Simulation summary

Within r2SCAN, an O atom (bonded to 2 In and 1 Ga; 3.78 Å from the defect) at an O vacancy holding two H (charge 0; as two H on metals; the missing O was bonded to 2 In and 2 Ga; nearest metals Ga at 2.1 Å, In at 2.1 Å, Ga at 2.2 Å, In at 2.5 Å and Ga at 3.3 Å) in amorphous In-Ga oxide (In:Ga = 3:1) (remark: not checked against measurements; a learned potential made the glass; with the core hole its sign may differ) is found to have an O 1s binding energy shift in the initial-state approximation, relative to the O mean in the pristine film of -0.33 eV and a change in the atom's initial-state O 1s binding energy on introducing the defect of -0.04 eV.

Within r2SCAN, an O atom (bonded to 2 In and 1 Ga; 2.88 Å from the defect) at interstitial H (charge +1; as a hydroxyl; nearest metals Ga at 2.4 Å, In at 2.5 Å, Ga at 2.7 Å, Ga at 2.8 Å and In at 3.2 Å) in amorphous oxide with a metal composition of In:Ga:Zn = 2:2:1 (remark: not checked against measurements; a learned potential made the glass; without the cell's charged background, about 0.2 eV higher per unit of positive charge; with the core hole its sign may differ) is found to have an O 1s binding energy shift in the initial-state approximation, relative to the O mean in the pristine film of -0.26 eV and a change in the atom's initial-state O 1s binding energy on introducing the defect of -0.32 eV.

An O atom (of a hydroxyl; neighbours Zn at 1.93 Å (which has 4 O), In at 2.25 Å (5 O), In at 2.33 Å (4 O); H at 0.973 Å; 0.97 Å from the defect) at interstitial H (charge -1; as a hydroxyl; nearest metals Zn at 2.4 Å, Ga at 2.6 Å, In at 2.6 Å, In at 2.9 Å and Zn at 3.2 Å) in amorphous form of InGaZnO4 was studied in r2SCAN (remark: not checked against measurements; a learned potential made the glass; it may ionize in a larger cell; metals trap two of the electrons, and in HSE06 such forms are almost never as stable as charge +1; includes a lasting rearrangement of the glass; without the cell's charged background, about 0.2 eV higher per unit of positive charge; with the core hole its sign may differ), where its O 1s binding energy shift in the initial-state approximation, relative to the O mean in the pristine film equals 0.70 eV and its change in the atom's initial-state O 1s binding energy on introducing the defect equals 1.49 eV.

An O atom (bonded to 1 In and 2 Ga; 3.41 Å from the defect) at an O vacancy holding one H (charge +1; as H on metal; the missing O was bonded to 2 In, 1 Ga and 1 Zn; nearest metals Ga at 1.7 Å, In at 2.1 Å, In at 2.6 Å, Zn at 2.6 Å and Ga at 3.7 Å) in amorphous oxide with a metal composition of In:Ga:Zn = 1:3:2 was studied in r2SCAN (remark: not checked against measurements; a learned potential made the glass; without the cell's charged background, about 0.2 eV higher per unit of positive charge; with the core hole its sign may differ), where its O 1s binding energy shift in the initial-state approximation, relative to the O mean in the pristine film equals -0.14 eV and its change in the atom's initial-state O 1s binding energy on introducing the defect equals 0.09 eV.

An O atom (neighbours In at 2.10 Å (which has 6 O), In at 2.14 Å (6 O), In at 2.18 Å (6 O); 3.24 Å from the defect) at interstitial H (charge -1; as H on metal; nearest metals In at 1.8 Å, Zn at 1.8 Å, In at 2.8 Å, Zn at 2.8 Å and Zn at 3.0 Å) in amorphous oxide with a metal composition of In:Ga:Zn = 3:1:2 was studied in r2SCAN (remark: not checked against measurements; a learned potential made the glass; usually not the lowest form at this charge; includes a lasting rearrangement of the glass; without the cell's charged background, about 0.2 eV higher per unit of positive charge; with the core hole its sign may differ), where its O 1s binding energy shift in the initial-state approximation, relative to the O mean in the pristine film equals -0.59 eV and its change in the atom's initial-state O 1s binding energy on introducing the defect equals -0.47 eV.

Within r2SCAN, an O atom (bonded to 4 Ga; 2.97 Å from the defect) at an O vacancy (charge +2; the missing O was bonded to 3 Ga; nearest metals Ga at 2.3 Å, Ga at 2.4 Å, Ga at 2.7 Å, Ga at 3.0 Å and Ga at 3.3 Å) in amorphous Ga2O3 (remark: not checked against measurements; a learned potential made the glass; without the cell's charged background, about 0.2 eV higher per unit of positive charge; with the core hole its sign may differ) is found to have an O 1s binding energy shift in the initial-state approximation, relative to the O mean in the pristine film of 0.41 eV and a change in the atom's initial-state O 1s binding energy on introducing the defect of -0.39 eV.

Within r2SCAN, an O atom (bonded to 1 In and 2 Ga; 3.06 Å from the defect) at an O vacancy (charge +2; the missing O was bonded to 2 In, 1 Ga and 1 Zn; nearest metals In at 2.3 Å, In at 2.3 Å, Zn at 2.5 Å, Ga at 2.9 Å and In at 3.3 Å) in amorphous oxide with a metal composition of In:Ga:Zn = 5:1:3 (remark: not checked against measurements; a learned potential made the glass; the structure isn't a minimum in HSE06; includes a lasting rearrangement of the glass; without the cell's charged background, about 0.2 eV higher per unit of positive charge; with the core hole its sign may differ) is found to have an O 1s binding energy shift in the initial-state approximation, relative to the O mean in the pristine film of 0.42 eV and a change in the atom's initial-state O 1s binding energy on introducing the defect of -0.11 eV.

Within r2SCAN, an O atom (bonded to 4 In; 2.80 Å from the defect) at an O vacancy holding two H (charge +2; as one H on metal and a hydroxyl; the missing O was bonded to 2 In, 1 Ga and 1 Zn; nearest metals In at 2.1 Å, Zn at 2.2 Å, In at 2.2 Å, Ga at 2.4 Å and Ga at 3.7 Å) in amorphous oxide with a metal composition of In:Ga:Zn = 10:1:1 (remark: not checked against measurements; a learned potential made the glass; without the cell's charged background, about 0.2 eV higher per unit of positive charge; with the core hole its sign may differ) is found to have an O 1s binding energy shift in the initial-state approximation, relative to the O mean in the pristine film of 0.63 eV and a change in the atom's initial-state O 1s binding energy on introducing the defect of 0.15 eV.

An O atom (bonded to 2 In and 1 Ga; 2.80 Å from the defect) at an O vacancy holding one H (charge -1; as H on metal; the missing O was bonded to 4 In; nearest metals In at 2.0 Å, In at 2.1 Å, In at 2.2 Å, In at 2.8 Å and Ga at 3.3 Å) in amorphous indium-gallium oxide (1:2 In:Ga) was studied in r2SCAN (remark: not checked against measurements; a learned potential made the glass; metals trap two of the electrons, and in HSE06 such forms are almost never as stable as charge +1; without the cell's charged background, about 0.2 eV higher per unit of positive charge; with the core hole its sign may differ), where its O 1s binding energy shift in the initial-state approximation, relative to the O mean in the pristine film equals 0.12 eV and its change in the atom's initial-state O 1s binding energy on introducing the defect equals 0.14 eV.

An O atom (of a hydroxyl; neighbours Ga at 2.05 Å (which has 5 O), In at 2.15 Å (3 O); H at 0.969 Å; 0.97 Å from the defect) at interstitial H (charge -1; as a hydroxyl; nearest metals Ga at 2.4 Å, In at 2.5 Å, Ga at 3.0 Å, In at 3.3 Å and Ga at 3.3 Å) in amorphous In-Ga-Zn oxide (In:Ga:Zn = 1:2:1) was studied in r2SCAN (remark: not checked against measurements; a learned potential made the glass; metals trap two of the electrons, and in HSE06 such forms are almost never as stable as charge +1; includes a lasting rearrangement of the glass; without the cell's charged background, about 0.2 eV higher per unit of positive charge; with the core hole its sign may differ), where its O 1s binding energy shift in the initial-state approximation, relative to the O mean in the pristine film equals 0.36 eV and its change in the atom's initial-state O 1s binding energy on introducing the defect equals 0.36 eV.

Within r2SCAN, an O atom (bonded to 3 In and 1 Zn; 2.26 Å from the defect) at an O vacancy holding one H (charge -1; as H on metal; the missing O was bonded to 3 In and 1 Ga; nearest metals Ga at 1.6 Å, In at 2.2 Å, In at 2.4 Å, In at 2.5 Å and Ga at 3.4 Å) in amorphous In-Ga-Zn oxide (In:Ga:Zn = 2:1:2) (remark: not checked against measurements; a learned potential made the glass; it may ionize in a larger cell; metals trap two of the electrons, and in HSE06 such forms are almost never as stable as charge +1; includes a lasting rearrangement of the glass; without the cell's charged background, about 0.2 eV higher per unit of positive charge; with the core hole its sign may differ) is found to have an O 1s binding energy shift in the initial-state approximation, relative to the O mean in the pristine film of -0.14 eV and a change in the atom's initial-state O 1s binding energy on introducing the defect of -0.25 eV.

Within r2SCAN, an O atom (of a hydroxyl; neighbours In at 2.08 Å (which has 6 O), In at 2.18 Å (5 O), Zn at 2.27 Å (5 O); H at 1.010 Å; 1.01 Å from the defect) at interstitial H (charge +1; as a hydroxyl; nearest metals Zn at 2.5 Å, Zn at 2.5 Å, In at 2.5 Å, Ga at 2.8 Å and Ga at 2.8 Å) in amorphous oxide with a metal composition of In:Ga:Zn = 4:2:3 (remark: not checked against measurements; a learned potential made the glass; without the cell's charged background, about 0.2 eV higher per unit of positive charge; with the core hole its sign may differ) is found to have an O 1s binding energy shift in the initial-state approximation, relative to the O mean in the pristine film of 0.41 eV and a change in the atom's initial-state O 1s binding energy on introducing the defect of 0.47 eV.